ScHfMn3Co in Cm, monoclinic by DFT (r2SCAN) -> magnetic moment 0.4 Bohr magnetons per atom